Calculated properties

| crystal | case | theory | remark | result |
|---|---|---|---|---|
| the reaction Al(CH3)3Cl* → Al(CH3)3* + Cl* on Al-terminated Ni2Al3(10-11) | - | harmonic transition-state theory on r2SCAN+rVV10//rev-vdW-DF2 | the same calculation in rev-vdW-DF2 missed its lab check on barriers; the saddle has no imaginary mode on a rigid slab; an earlier saddle may be higher | log10(k_f/s⁻¹) at 200 °C 10.3; log10(k_f/s⁻¹) at 300 °C 10.5; log10(k_f/s⁻¹) at 400 °C 10.6; log₁₀(k_−1/s⁻¹), reverse step, per site with θ = 1 for each reacting adsorbate, T = 300 °C 7.5 |
| reaction AlI2* + CuI* → AlI3* + Cu* on Al/Cu-terminated θ-CuAl2(101) | - | harmonic transition-state theory on r2SCAN+rVV10//rev-vdW-DF2 | the same calculation in rev-vdW-DF2 missed its lab check on barriers; a lower path, on which other bonds change too, may exist; only an estimate, as no saddle converged | log10 of the forward rate constant in s⁻¹ at 200 °C, per site at unit coverages 9.0; log10 of the forward rate constant in s⁻¹ at 300 °C, per site at unit coverages 9.6; log10 of the forward rate constant in s⁻¹ at 400 °C, per site at unit coverages 10.0; log₁₀(k_−1/s⁻¹), reverse step, per site with θ = 1 for each reacting adsorbate, T = 300 °C 10.1 |
| dissociation of adsorbed Si3H8 into adsorbed SiH3SiHSiH3 and H on the Si-terminated C54-TiSi2(111) surface precovered with 10.3 CH3/nm² | 1.36 nm² surface supercell | harmonic transition-state theory on rev-vdW-DF2 | this method missed its lab check on clean surfaces' barriers; the surface itself rearranges; it may split as it lands; the layer has a lower arrangement that the search missed; the layer rearranges into a lower form than its reference; may include a further rebuilding of the surface; the barrier may be too low, as DFT didn't follow the whole path | log10(k_f/s⁻¹) at 200 °C -5.1; log10(k_f/s⁻¹) at 300 °C -2.2; log10(k_f/s⁻¹) at 400 °C -0.1 |
| decomposition of SiH2I2* into SiHI2* and H* over the Mo/Si-terminated (110) facet of MoSi2 in its tetragonal phase | - | harmonic transition-state theory on rev-vdW-DF2 | this method missed its lab check on barriers; it probably has a faster way to split | log10(k_f/s⁻¹) at 200 °C 7.1; log10(k_f/s⁻¹) at 300 °C 8.1; log10(k_f/s⁻¹) at 400 °C 8.8; log₁₀(k_−1/s⁻¹), reverse step, per site with θ = 1 for each reacting adsorbate, T = 300 °C 7.5; log10 of the reaction probability per incident gas molecule at 300 °C 0.0 |
| surface reaction CH3C(O)2CHC(CH3)O(ads) + O(ads) → CH3C(O)2CHC(CH2)O(ads) + OH(ads) on Ir(100) | - | harmonic transition-state theory on optB88-vdW//rev-vdW-DF2 | the same calculation in rev-vdW-DF2 missed its lab check on barriers | log10 of the forward rate constant in s⁻¹ at 200 °C, per site at unit coverages 5.2; log10 of the forward rate constant in s⁻¹ at 300 °C, per site at unit coverages 6.6; log10 of the forward rate constant in s⁻¹ at 400 °C, per site at unit coverages 7.6; log₁₀(k_−1/s⁻¹), reverse step, per site with θ = 1 for each reacting adsorbate, T = 300 °C 1.0 |
| the reaction Ru(CH3C(O)CHC(CH2)O)(acac)(CO)2* → Ru(acac)(CO)2* + CH3C(O)CHC(CH2)O* on Ru(0001) | acac: acetylacetonate | harmonic transition-state theory on optB88-vdW//rev-vdW-DF2 | the same calculation in rev-vdW-DF2 missed its lab check on barriers; the barrier may be far too high, as the top wasn't joined to the reactant; no saddle, as the path falls straight to the products | log10(k_f/s⁻¹) at 200 °C 7.3; log10(k_f/s⁻¹) at 300 °C 8.3; log10(k_f/s⁻¹) at 400 °C 8.9 |
| reaction Ni(CH3CH(CH2)CH3)Cl* → NiCl* + CH3CH(CH2)CH3* on Al-terminated NiAl(100) | - | harmonic transition-state theory on rev-vdW-DF2 | this method missed its lab check on barriers; the saddle has no imaginary mode on a rigid slab | log10(k_f/s⁻¹) at 200 °C 8.1; log10(k_f/s⁻¹) at 300 °C 8.9; log10(k_f/s⁻¹) at 400 °C 9.5; log₁₀(k_−1/s⁻¹), reverse step, per site with θ = 1 for each reacting adsorbate, T = 300 °C 6.6 |
| WO(C2H4)Cl3* → WOCl3* + C2H4* on W(110) | - | harmonic transition-state theory on RPBE//rev-vdW-DF2 | only an estimate, as no saddle converged | log10(k_f/s⁻¹) at 200 °C 3.5; log10(k_f/s⁻¹) at 300 °C 5.2; log10(k_f/s⁻¹) at 400 °C 6.4; log₁₀(k_−1/s⁻¹), reverse step, per site with θ = 1 for each reacting adsorbate, T = 300 °C -4.9 |